Simulation summary

- TiCl₄/hydroxylated m-HfO₂(001), bridging OH density 7.6 nm⁻², intact molecule, surface coverage 0.95 nm^-2: r²SCAN+rVV10 deformation energy of the surface 1.44 eV, deformation energy of the adsorbate 1.95 eV, interaction energy of the deformed adsorbate and surface -5.57 eV, nonlocal dispersion term of the adsorption energy -0.61 eV, zero-point energy change on adsorption 0.03 eV, highest harmonic wavenumber of the adsorbate 437 cm-1
- Si₂H₆ + bare siloxane-terminated α-quartz SiO₂(0001) system, intact molecule, surface coverage 0.70 nm^-2: r²SCAN+rVV10 deformation energy of the surface 0.00 eV, deformation energy of the adsorbate 0.02 eV, interaction energy of the deformed adsorbate and surface -0.25 eV, nonlocal dispersion term of the adsorption energy -0.18 eV
- C2H4 adsorbed on β-Si3N4(0001) with 6.0 NH2 and 6.0 NH per nm², coverage 0.67 per nm², intact: r²SCAN+rVV10 deformation energy of the surface 0.00 eV, deformation energy of the adsorbate 0.00 eV, interaction energy of the deformed adsorbate and surface -0.23 eV, nonlocal dispersion term of the adsorption energy -0.13 eV, zero-point energy change on adsorption 0.02 eV, highest harmonic wavenumber of the adsorbate 3211 cm-1
- Si₂H₆ on fluorinated α-Al₂O₃(0001), bridging F density 15.3 × 10¹⁴ cm⁻², intact molecule, surface coverage 0.73 nm^-2: r²SCAN+rVV10 deformation energy of the surface 0.00 eV, deformation energy of the adsorbate 0.03 eV, interaction energy of the deformed adsorbate and surface -0.24 eV, nonlocal dispersion term of the adsorption energy -0.19 eV
- H₂S on OH/H-terminated Si(100)-(2×1), one of each per dimer, with the OH groups all on one side of the dimer row, intact molecule, surface coverage 0.85 nm^-2: r²SCAN+rVV10 deformation energy of the surface 0.09 eV, deformation energy of the adsorbate 0.00 eV, interaction energy of the deformed adsorbate and surface -0.51 eV, nonlocal dispersion term of the adsorption energy -0.14 eV, zero-point energy change on adsorption 0.06 eV, highest harmonic wavenumber of the adsorbate 2675 cm-1
- 1,3-dimethylimidazol-2-ylidene adsorbed on TiN(111), with a full layer of O in the places of the next N, and H on one O in three, intact molecule, surface coverage 1.08 nm^-2: r²SCAN+rVV10 (remark: the search probably missed a loosely bound state; an idealized termination; at best metastable, as a reacted form is lower in r2SCAN+rVV10; a bond of the surface opens) deformation energy of the surface 3.30 eV, deformation energy of the adsorbate 0.31 eV, interaction energy of the deformed adsorbate and surface -2.47 eV, nonlocal dispersion term of the adsorption energy -0.44 eV
- Zr(NMe2)4 adsorbed on bare anatase TiO2(101), coverage 0.52 per nm², intact: r²SCAN+rVV10 (remark: partly dissociated, with a bond stretched by over 18%) deformation energy of the surface 2.67 eV, deformation energy of the adsorbate 3.78 eV, interaction energy of the deformed adsorbate and surface -10.22 eV, nonlocal dispersion term of the adsorption energy -1.15 eV
- C₂H₆ adsorption complex on clean Mo(110), intact molecule, surface coverage 0.89 nm^-2: r²SCAN+rVV10 deformation energy of the surface 0.01 eV, deformation energy of the adsorbate 0.02 eV, interaction energy of the deformed adsorbate and surface -0.36 eV, nonlocal dispersion term of the adsorption energy -0.23 eV